Gd,Ce-codoped polar orthorhombic (Pca2_1) Hf0.5Zr0.5O2 with Gd on 6.25% and Ce on 3.12% of the cation sites and compensating vacancies on 1.56% of the O sites, stress-free, one quasi-random Zr15Hf14Gd2CeO63 cell, single domain, axis 1 the long one and 3 along the polarization as counted from fluorite by DFT-LDA (remark: not checked against measurements) → d33 piezoelectric coefficient -3.1 pm/V, d31 piezoelectric coefficient 0.6 pm/V, d32 piezoelectric coefficient -3.1 pm/V, d15 piezoelectric coefficient -0.3 pm/V, d24 piezoelectric coefficient 9.4 pm/V, d33,f piezo coefficient of a clamped thin film (c-axis direction) -4.03 pm/V
amorphous InGaZnO_x (In/Ga/Zn molar ratio 4/1/1), O atom (bonded to 3 In and 1 Zn; 3.93 Å from the defect) at interstitial H (charge +1; as a hydroxyl; nearest metals In at 2.4 Å, In at 2.6 Å, In at 2.7 Å, Zn at 2.7 Å and In at 3.1 Å) by HSE06 on r2SCAN geometries (remark: such values missed their lab check; a learned potential made the glass) → C_Q(¹⁷O) 2.70 MHz
an O dangling bond (backed by one Si) near the interface of SiO2 on Si(111), 4.2 Å into the amorphous SiO2 from interface 1 by HISS (remark: one site in one model; one charge is only metastable; the defect moves or rebonds away from this site; the same calculation in HSE06 missed its lab check) → energy of the +1/-1 charge transition level above the valence-band maximum of silicon 1.52 eV
gas-phase reaction SnMe3(O2CH) → SnHMe3 + CO2 by r2SCAN-D4//PBE0-D3(BJ) (remark: not checked against measurements) → single-step enthalpy barrier at 298 K 143.2 kJ mol⁻¹
TiN(111) bearing a full monolayer of O on the next N sites, one third of them capped with H, vs. amorphous HfO2 at 6.7 OH/nm², initial uptake of MoO2Cl2 after the inhibitor acetylacetone (enol) (100 Pa; a full layer wherever it stays), precursor at 10 Pa by transition-state theory on optB88-vdW//r2SCAN+rVV10 (no better than guessing on published processes) (remark: r2SCAN+rVV10 missed its lab check on sticking probabilities; first steps on ideal surfaces, not a film's selectivity; one patch of a glass that a learned potential made; the limits are for a further step that takes 1 s or no time; this approach missed its lab check on selectivity; uptake on HfO2 is rough; uptake on oxidised TiN is rough) → lower end of the estimated range of log10 of the oxidised TiN versus HfO2 uptake-rate ratio at 250 °C 6.2, upper limit of lg(R_TiN,ox/R_HfO2) at T = 250 °C 7.4
zinc-blende InAs (space group F-43m), Ca on In's site, charge -1, no free-carrier scattering, 1e20 defects/cm³, 300 K, relaxation-time approximation by HSE06 (partly with r2SCAN force constants) + T-matrix and Boltzmann transport (remark: the same calculation in r2SCAN missed its lab check on dopants that give free carriers; the defect's scattering is probably a little low) → upper cutoff frequency for 50% of the cumulative phonon thermal conductivity 0.86 THz, MFP below which phonons contribute 50% of the lattice thermal conductivity 280 nm
Ni3Si (space group Pm-3m, cubic), fluorine trapped by the nickel vacancy, F next to 1 Si and 2 Ni by r2SCAN meta-GGA (remark: rough, from a coarse k-mesh) → relaxation volume ΔV_rel 4.6 Å3
gas-phase reaction NbI5 + H2O → NbI4(OH) + HI by transition-state theory on ωB97M(2)//PBE0-D3(BJ) (remark: not checked against measurements; the barrier from the reactants' complex may be much higher) → lg(k′/s⁻¹) at 200 °C and 100 Pa coreactant partial pressure, pseudo-first-order -1.2, lg(k′/s⁻¹) at 300 °C and 100 Pa coreactant partial pressure, pseudo-first-order -0.5, lg(k′/s⁻¹) at 400 °C and 100 Pa coreactant partial pressure, pseudo-first-order -0.1
Rh(CO)4* → Rh(CO)3* + CO* on Rh(111) by optB88-vdW//rev-vdW-DF2 (remark: the same calculation in rev-vdW-DF2 missed its lab check; a ligand is bound by another atom than usual; no saddle, as the path falls straight to the products) → maximum energy along the proposed reaction path, relative to the adsorbed reactant 0.01 eV
adlayer of acac on Si-terminated NiSi2(111), 1.54 nm² cell, acac: acetylacetonate by RPBE//rev-vdW-DF2 (remark: not checked against measurements; lies above a mixture of thinner and denser layers in rev-vdW-DF2) → average formation energy ΔE_form per adsorbed species at 3.3 adsorbates/nm², with gaseous CH4, H2O and H2 as references 6.49 eV
pristine Ru(0001), tricarbonyl(1,3-cyclohexadiene)ruthenium adsorbed on a full inhibitor layer of acetylacetone (enol) (bound by Hacac → C5H7O2* + ½ H2; 2.5 per nm²), less one molecule per cell,, 1.57 nm² cell by optB88-vdW//r2SCAN+rVV10 (remark: not checked against measurements) → molecular adsorption energy (negative if bound) -2.48 eV
4H-SiC (space group P6_3mc, hexagonal), W in an interstitial position (W_i), 4H polytype, charge +1, spin 1/2, about C3v symmetry, nucleus: C with 4 Si at 1.82 to 2.05 Å and 1 W at 2.19 Å, 2.19 Å from the atom with the most spin, mean of 3 alike by r2SCAN on HSE06 geometries → net spin within the atom's Voronoi cell 0.067 electrons
monoclinic HfO2 (space group P21/c), interstitial B, charge 0, spin 1/2, about C1 symmetry, nucleus: O with 1 B at 1.48 Å and 3 Hf at 2.10 to 2.21 Å, 1.48 Å from the atom with the most spin by HSE06 hybrid DFT (remark: this charge is never the stable one) → p-orbital spin population in the atom's PAW sphere 0.017 electrons
non-crystalline InGaZnO4 carrying 6.9 OH per nm² of surface, O atom (in AlClHO; bonded to H and Al, and to Zn of the surface) of the adsorbed product of the step O-AlMeCl* + H2O → O-AlCl(OH)* + CH4 (earlier: AlMe2Cl monomer binds at O-H and loses Me as CH4), coverage 0.86 per nm² by r2SCAN on r2SCAN+rVV10 geometries (remark: one small patch, and a learned potential made the glass; the surface is metastable, as it has a lower form; the product may have lower forms) → ground-state q_Bader(O) -1.44 e, final-state partial charge on O from Bader analysis, including the charge of the core hole -0.84 e, adsorbate Bader electron gain in the core-hole state (overstates charge transfer) 0.17
the gas-phase silylation ZnCl2 + Si2H6 → Zn(SiH3)Cl + SiH3Cl by ωB97M-V//ωB97X-D3(BJ) → Eckart transmission coefficient for the highest-energy transition state at 100 °C 1, Eckart transmission coefficient for the highest-energy transition state at 200 °C 1, Eckart transmission coefficient for the highest-energy transition state at 300 °C 1, Eckart transmission coefficient for the highest-energy transition state at 400 °C 1
Ti-alloyed polar Pca2₁ HfO2 with Ti on 6.25% of cation sites, (001) film at -1% biaxial strain, one quasi-random Hf30Ti2O64 cell, uniform polarization reversal with the polar and spacer layers swapping roles by HSE06 on r2SCAN+rVV10 geometries (remark: not checked against measurements) → polarization reversal barrier 77.4 meV per formula unit